Calculated properties

Co(CO)3(NO) adsorbed on the clean Ru(0001) surface, coverage 0.99 per nm², intact / r2SCAN+rVV10 (remark: partly dissociated, with a bond stretched by over 18%) / shortest adsorbate–surface Co–Ru distance: 2.47 Å / shortest adsorbate–surface C–Ru distance: 2.04 Å / shortest adsorbate–surface O–Ru distance: 2.10 Å / shortest adsorbate–surface N–Ru distance: 2.03 Å / largest Co-N bond length change, adsorbed minus free molecule: 0.320 Å / largest N-O bond length change, adsorbed minus free molecule: 0.168 Å
sapphire (aluminum(III) oxide), Pt_Al / DD-RSH-CAM (remark: the carriers may be the host's own; a charge may not be stable; a further charge may be stable) / maximum stable charge state: 3 e
hydrogen interstitial defect in amorphous In-Ga-Zn oxide of metal composition In:Ga:Zn = 2:1:3 / HISS (remark: a learned potential made the glass; the activation energy is too high, to judge by measurements) / sample-to-sample standard deviation of the long-range migration barrier out of the deepest site, charge state +1: 0.16 eV
clean molybdenum (110) surface, reaction MoOCl4 → MoOCl3* + Cl* at a full inhibitor layer of pyridine (bound by pyridine → C5H4N* + ½ H2; 4.6 per nm²), 1.54 nm² cell / r2SCAN+rVV10 (remark: not checked against measurements) / energy of the adsorbed products relative to the separated reactants: -2.59 eV
methylated amorphous SiO2 (a model of SiOCH), with 2.8 Si-CH3 and 1.4 OH per nm², reaction Ru(tmm)(CO)3 → Ru(tmm)(CO)2* + CO (Ru(tmm)(CO)3 = tricarbonyl(trimethylenemethane)ruthenium) at a full inhibitor layer of butyltrihydroxysilane (bound by Si(nBu)(OH)3 → SiC4H11O3* + H*; 2.8 per nm²), less one molecule per cell,, 1.45 nm² cell / r2SCAN+rVV10 (remark: not checked against measurements; from a constrained structure, not a true saddle; one patch of a glass that a learned potential made; the slab may have a lower form) / transition-state energy referenced to the reactants at infinite separation: 1.31 eV / E_TS − E_IS, with the adsorbed state as initial state (IS): 2.12 eV / ΔE‡ shift of the TS level by the inhibitor (inhibited − uninhibited, best site on each): 0.11 eV
the gas-phase reaction Ca(OiPr)2 → Ca(OH)(OiPr) + propene / ωB97M-V//PBE0-D3(BJ) (remark: not checked against measurements) / ΔH^‡(298 K), single step: 265.6 kJ mol⁻¹ / Gibbs free energy of activation at 298 K and 1 bar (one step): 265 kJ mol⁻¹ / Gibbs free energy of activation at 500 K and 1 bar (one step): 264 kJ mol⁻¹ / Gibbs free energy of activation at 700 K and 1 bar (one step): 264 kJ mol⁻¹
the reaction CH3CH(CH3)OH* → CH3CH(CH2)OH* + H* on Ir(111) precovered with 11.6 F per nm², 1.03 nm² cell / RPBE//rev-vdW-DF2 (remark: any barrier to entering the layer is left out) / TS energy vs. gas-phase reactant: -0.14 eV
Be5Zr (P6/mmm), r2SCAN structure / r2SCAN + spin-orbit coupling + Boltzmann transport with a constant relaxation time (remark: the same calculation in r2SCAN missed its lab check on Hall coefficients for a constant mean free path) / weak-field ordinary Hall coefficient at 295 K with the magnetic field along the a axis: 7.27 ×10⁻¹⁰ m³/C / normal Hall coefficient at 295 K in a weak magnetic field parallel to c (negative for n-type conduction): 12.3 ×10⁻¹⁰ m³/C / ordinary Hall coefficient R_0 in the weak-field limit at 295 K, averaged over directions (negative for electron-like carriers): 8.93 ×10⁻¹⁰ m³/C
NH2(a) + O(a) → NH(a) + OH(a) on NbSi2(10-12) (Si-terminated) / r2SCAN+rVV10//rev-vdW-DF2 (remark: not checked against measurements; the surface itself rearranges) / reaction energy with each species adsorbed separately: 0.46 eV
reaction SiC* → C* + Si* on Si-terminated TaSi2(10-12) / harmonic transition-state theory on rev-vdW-DF2 (remark: this method missed its lab check on barriers; the saddle has no imaginary mode on a rigid slab; the surface itself rearranges) / log10 k_f(200 °C) in s⁻¹: 0.1 / log10 k_f(300 °C) in s⁻¹: 2.4 / log10 k_f(400 °C) in s⁻¹: 4.0
β-ZrF4(-111), reaction Zr* + 4 F* + 3 Hhfac(g) → Zr vacancy + ZrF(hfac)3(g) + 3 HF(g) at a top Zr atom (originally bonded to 6 F), 1.80 nm² cell / rev-vdW-DF2//r2SCAN+rVV10 (remark: r2SCAN+rVV10 missed its lab check on which materials etch) / overall reaction energy per atom removed: 1.83 eV
amorphous In-Ga-Zn oxide (In:Ga:Zn = 3:1:1), H atom (of a hydroxyl; nearest O at 0.978 and 2.06 Å; its O has Zn at 1.97 Å (which has 4 O), Ga at 2.07 Å (5 O), Ga at 2.11 Å (5 O)) at an O vacancy holding two H (charge +2; as one H on metal and a hydroxyl; the missing O was bonded to 1 In and 3 Zn; nearest metals In at 2.0 Å, Zn at 2.1 Å, Zn at 2.3 Å, Zn at 2.8 Å and Zn at 3.1 Å) / LAK on r2SCAN geometries (remark: such values missed their lab check, which had only other elements; a learned potential made the glass) / nuclear quadrupole coupling constant C_Q of ²H: 0.260 MHz / EFG asymmetry parameter η: 0.02
product complex for the gas-phase ligand-exchange reaction ReF6 + Al(CH3)3 → Re(CH3)F5 + Al(CH3)2F, doublet / PW6B95-D3(BJ)//ωB97X-D3(BJ) (remark: not checked against measurements; strong spin-orbit coupling is left out) / enthalpy change from the free reactants at 298 K: -210.9 kJ mol⁻¹
O in place of one N atom 2.4 Å below the N-terminated ε-TaN(10-11) surface / RPBE on rescaled rev-vdW-DF2 geometries (remark: the same calculation in rev-vdW-DF2 missed its lab check on pure metals; metastable, as the impurity lies lower away from the site) / substitution energy (O taken from gaseous H2O minus H2, N returned to gaseous NH3 minus 3/2 H2): 0.58 eV / segregation energy E_seg with respect to the same type of site at a depth of 4.8 Å (negative if this site is favoured): 0.01 eV
amorphous Ga-Zn-O with Ga:Zn = 1:5, O atom (bonded to 1 Ga and 3 Zn; 3.56 Å from the defect) at interstitial H (charge -1; as H on metal; nearest metals Zn at 1.6 Å, Zn at 2.7 Å, Zn at 2.8 Å, Zn at 3.0 Å and Zn at 3.2 Å) / HSE06 on r2SCAN geometries (remark: such values missed their lab check; a learned potential made the glass; usually not the lowest form at this charge; includes a lasting rearrangement of the glass) / ¹⁷O NMR quadrupolar coupling parameter C_Q: -2.59 MHz
hydroxylated (-111) surface of monoclinic HfO2 with 2.3 terminal and 2.3 bridging OH groups per nm², C atom (in C7H9Ru; bonded to H, 2 C and Ru; one of 4 alike) of the adsorbed product of the step O-H* + Ru(EtCp)2 → O-Ru(EtCp)* + EtCpH, coverage 0.76 per nm² / r2SCAN ΔSCF on r2SCAN+rVV10 geometries (remark: not checked against measurements; the product may have lower forms) / core-level C 1s binding-energy shift (relative to C bonded to H, 2 C and Ru in gaseous Ru(EtCp)2, 1.43, 1.43 and 2.18 Å from its heavy neighbours): 0.01 eV / initial-state part of the C 1s shift (relative to C bonded to H, 2 C and Ru in gaseous Ru(EtCp)2, 1.43, 1.43 and 2.18 Å from its heavy neighbours): 0.93 eV / final-state (screening) part of the C 1s shift (relative to C bonded to H, 2 C and Ru in gaseous Ru(EtCp)2, 1.43, 1.43 and 2.18 Å from its heavy neighbours): -0.92 eV